Computed values

Q: What does HSE06 give for La2ZrScGe2 [Immm] (at 2 GPa)?
A: The computed energy gap is 0.0 eV.